First-principles data

Zr3Ta5N8 [Amm2], on the lattice of Ta5Nb3N8
functional: MACE-MPA-0 (machine-learned potential)
Hill shear modulus: 175.1 GPa
Young's modulus (Voigt–Reuss–Hill average): 452.5 GPa
ν (Hill average): 0.292
longitudinal sound speed in the polycrystalline material: 6.942 km/s
transverse acoustic velocity vT in polycrystalline form: 3.760 km/s
Debye temperature ΘD from the average sound velocity: 564.9 K

KGdRu2O6 (potassium gadolinium ruthenium oxide) [P4/mmm, no. 123]
functional: SevenNet-l3i5 (machine-learned potential)
Hill shear modulus: 59.22 GPa
Young's modulus (Voigt–Reuss–Hill average): 159.9 GPa
elastic stiffness c11: 287.4 GPa
elastic stiffness c12: 103.0 GPa
elastic stiffness c13: 138.6 GPa
elastic stiffness c33: 260.0 GPa

Rh-Al-Cu compound RhAlCu2 [Pmm2, no. 25]
functional: PET-OMAD-S (machine-learned potential)
Hill shear modulus: 65.02 GPa
Young's modulus (Voigt–Reuss–Hill average): 171.7 GPa
ν (Hill average): 0.320
longitudinal sound speed in the polycrystalline material: 5.407 km/s
transverse acoustic velocity vT in polycrystalline form: 2.782 km/s
Debye temperature ΘD from the average sound velocity: 397.6 K

LuYAl6 [P4/mmm]
functional: PET-OMAD-S (machine-learned potential)
Hill shear modulus: 56.55 GPa
Young's modulus (Voigt–Reuss–Hill average): 133.9 GPa
elastic stiffness c11: 136.9 GPa
elastic stiffness c12: 35.41 GPa
elastic stiffness c13: 38.61 GPa
elastic stiffness c33: 135.6 GPa

Sr-Co-Cu-Zn compound SrCoCuZn [R3m, no. 160]
functional: DFT-PBEsol
remark: doubtful: the cell is unstable against strain in DFT
Hill shear modulus: 30.32 GPa
Young's modulus (Voigt–Reuss–Hill average): 78.85 GPa
elastic stiffness c11: 162.0 GPa
elastic stiffness c12: 62.51 GPa
elastic stiffness c13: 19.23 GPa
elastic stiffness c33: 98.93 GPa

Pt10PbGe (platinum lead germanide) [Pmmm, no. 47]
functional: PET-MAD-S 1.6 (machine-learned potential)
Hill shear modulus: 38.17 GPa
Young's modulus (Voigt–Reuss–Hill average): 107.4 GPa
ν (Hill average): 0.407
longitudinal sound speed in the polycrystalline material: 3.539 km/s
transverse acoustic velocity vT in polycrystalline form: 1.404 km/s
Debye temperature ΘD from the average sound velocity: 188.2 K

NiCuZn2Se4 (nickel copper zinc selenide) [I-42m, no. 121]
functional: PET-OMat-S (machine-learned potential)
Hill shear modulus: 16.21 GPa
Young's modulus (Voigt–Reuss–Hill average): 44.61 GPa
elastic stiffness c11: 74.40 GPa
elastic stiffness c12: 52.59 GPa
elastic stiffness c13: 53.29 GPa
elastic stiffness c33: 71.93 GPa

Mg-Ga-Pb compound Mg4GaPb [Fd-3m, no. 227]
functional: MACE-MPA-0 (machine-learned potential)
Hill shear modulus: 18.60 GPa
Young's modulus (Voigt–Reuss–Hill average): 47.95 GPa
max. Γ phonon freq. (computed cell): 218.0 cm-1
total-energy difference E − E(ordered P4/mmm): -2.009 meV atom⁻¹
ν (Hill average): 0.289
longitudinal sound speed in the polycrystalline material: 3.888 km/s

SrB6 (strontium boride) [Pm-3m, no. 221]
functional: DFT-PBEsol
Hill shear modulus: 111.8 GPa
Young's modulus (Voigt–Reuss–Hill average): 269.4 GPa
elastic stiffness c11: 427.1 GPa
elastic stiffness c12: 14.56 GPa
elastic stiffness c44: 72.32 GPa
ν (Hill average): 0.205

Sn4C2AsSe [P-6m2]
functional: MACE-MPA-0 (machine-learned potential)
Hill shear modulus: 30.17 GPa
Young's modulus (Voigt–Reuss–Hill average): 81.82 GPa
elastic stiffness c11: 129.0 GPa
elastic stiffness c12: 81.23 GPa
elastic stiffness c13: 70.62 GPa
elastic stiffness c33: 148.9 GPa

TaOBr2I [C2/m, no. 12]
functional: MACE-MPA-0+D3(BJ) (machine-learned potential)
Hill shear modulus: 16.89 GPa
Young's modulus (Voigt–Reuss–Hill average): 41.51 GPa
ν (Hill average): 0.228

CsGeF3 [R3c, no. 161]
functional: SevenNet-0 (machine-learned potential)
Hill shear modulus: 6.06 GPa
Young's modulus (Voigt–Reuss–Hill average): 15.64 GPa
elastic stiffness c11: 20.63 GPa
elastic stiffness c12: 9.55 GPa
elastic stiffness c13: 7.73 GPa
elastic stiffness c33: 20.13 GPa

4H-Si [P63/mmc]
functional: Tersoff (force field)
Hill shear modulus: 51.87 GPa
Young's modulus (Voigt–Reuss–Hill average): 132.2 GPa
elastic stiffness c11: 172.1 GPa
elastic stiffness c12: 69.52 GPa
elastic stiffness c13: 51.81 GPa
elastic stiffness c33: 189.8 GPa
expt.: Si (Fd-3m): shear modulus 64.5 GPa, Young's modulus 161 GPa (polycrystal, approximate value)

RbBrF6 [R-3m]
functional: DFT-PBEsol
Hill shear modulus: 4.40 GPa
Young's modulus (Voigt–Reuss–Hill average): 11.87 GPa
elastic stiffness c11: 23.41 GPa
elastic stiffness c12: 9.94 GPa
elastic stiffness c13: 6.46 GPa

Co-Pd-Ni compound Co2Pd5Ni5 [C2/m, no. 12]
functional: EAM (force field)
Hill shear modulus: 51.16 GPa
Young's modulus (Voigt–Reuss–Hill average): 138.6 GPa
ν (Hill average): 0.355
longitudinal sound speed in the polycrystalline material: 4.724 km/s
transverse acoustic velocity vT in polycrystalline form: 2.242 km/s
Debye temperature ΘD from the average sound velocity: 320.8 K

BaLa2PbO6 (barium lanthanum lead oxide) [R-3, no. 148]
functional: MACE-MPA-0 (machine-learned potential)
Hill shear modulus: 37.30 GPa
Young's modulus (Voigt–Reuss–Hill average): 97.04 GPa
elastic stiffness c11: 171.5 GPa
elastic stiffness c12: 78.92 GPa
elastic stiffness c13: 34.13 GPa
elastic stiffness c33: 119.6 GPa